Ba2IrAgC (P4/mmm) was studied in PBEsol, where its bulk modulus equals 62 GPa.